First-principles data

Within r2SCAN, a neutral missing O atom (v_O) in tetragonal SCOC (Sr₂CuO₂Cl₂) (space group I4/mmm) (35-atom simulation cell, with respect to the elemental phases) is found to have an E_f of 3.0 eV.
A neutral S antisite on the Sb site (S_Sb) (site 2 of 2) in monoclinic Bi₂Sb₂STe₅ (space group Cm) (30-atom simulation cell, with respect to the elemental phases) was studied in rev-vdW-DF2, where its E_f equals 1.3 eV.